Simulation summary

compound	system	functional	remark	adsorption-induced change in the spin magnetic moment of the ferromagnetic slab [μB per molecule]
bare Co(0001) surface	ordered monolayer of the phosphonic acid C12H27O3P (R-PO(OH)2 → RPO3H* + ½ H2, R = dodecyl), Γ = 3.81 molecules nm⁻², 1/cell	r2SCAN+rVV10 on rev-vdW-DF2 geometries	not checked against measurements; uncertain by about 0.2 μB	0.4
bare Ni(111) surface	ordered monolayer of the thiol C4H10S (R-SH → RS* + ½ H2, R = butyl), Γ = 4.81 molecules nm⁻², 1/cell	BEEF-vdW on rev-vdW-DF2 geometries	not checked against measurements; uncertain by about 0.2 μB	-0.4